[CCSD(T)//ωB97X-D3(BJ)] silyl-transfer reaction Al(C₂H₅)₃ + SiH₄ → Al(C₂H₅)₂(SiH₃) + C₂H₆ in the gas phase (remark: not checked against measurements): enthalpy of reaction at 298 K = -13.0 kJ/mol